Simulation summary

crystal; symmetry; system; functional; remark; result
CdHg2Zn2S5; R3m; (11-20) face, 6.0 Å thick film; PBEsol+D3(BJ); -; E_vac − E_VBM 5.9 eV
AcFI2; -; Te incorporated on the I sublattice (Te_I) in a sheet, 1 of 18 replaced; HISS; -; conduction band minimum below the vacuum level 5.5 eV
Nb2Rh; I4/mcm; (100) face, 6.2 Å thick film; r2SCAN+SOC; -; DOS within ~0.2 eV of EF 1.265 states/eV per atom
Hf2Pt8AlNi5; C2/m; short dopant–dopant distance; r2SCAN; -; minimum Al–Al separation 2.939 Å
BaSrSeTe; R3m; (11-20) face, 4.6 Å thick film; r2SCAN; -; "average distance from each atom to its closest neighbor 3.034 Å; film thickness t from the outermost nuclear positions 2.746 Å; min. internuclear distance 2.935 Å"
SbSe2; -; neutral Sb-on-Se antisite (Sb_Se) in a sheet, 48-atom host supercell; PBEsol; doubtful; electron work function 5.2 eV
chalcopyrite zinc silicon arsenide; -; Pt incorporated on the Zn sublattice (Pt_Zn), 1 of 10 replaced; r2SCAN; -; substitution energy E_sub 1.2 eV
MoCr2; Fd-3m; neutral Mo-on-Cr antisite (Mo_Cr), 24-atom host supercell; PBEsol; -; DOS within ~0.4 eV of EF 1.301 states/eV per atom
La2Pd2Sn; -; (100) film, thickness: approx. 12 Å, indexing: ordered cell, substitution: Lu for outermost La; r2SCAN; -; calculated bandgap energy 0.0 eV
K4InBrCl4; Cm; -; SCAN+rVV10; -; calculated bandgap energy 3.6 eV
KNa2PO3S; Cm; neutral K vacancy (V_K), vs. pure elements, 32 atoms/cell; r2SCAN+rVV10; -; formation energy E_f 4.3 eV
Sr2CaI6; -; neutral Sr vacancy (V_Sr) in a sheet, vs. pure elements, 45 atoms/cell; r2SCAN; -; formation energy E_f 7.9 eV
Ga3Al2P4Sb; Cm; (010) face, 3.9 Å thick film; PBEsol; -; E_vac − E_VBM 5.5 eV
Cu2CdSnS2Se2; C2; Pb incorporated on the Sn sublattice (Pb_Sn), 1 of 4 replaced; HSE06; -; calculated energy separation between the highest filled and lowest empty states 0.688 eV
orthorhombic cobalt diselenide; Pnnm; (010) face, 11.4 Å thick film; BEEF-vdW; -; DOS within ~0.2 eV of EF 0.505 states/eV per atom
W3MoS5Te3; P3m1; Sb incorporated on the Te sublattice (Sb_Te) (site 1 of 3), 1 of 9 replaced; r2SCAN+rVV10; -; substitution energy E_sub 0.8 eV